Computed values

Q: What does rev-vdW-DF2 give for SiF3CH3 adsorbed on Ru/Si-terminated CsCl-type RuSi(110)?
A: The zero-point energy change on adsorption is 0.01 eV, the net Bader charge on the adsorbate is -0.06 e, the work function change on adsorption (one adsorbate per 0.97 nm²) is -0.05 eV and the highest harmonic wavenumber of the adsorbate is 3037 cm-1.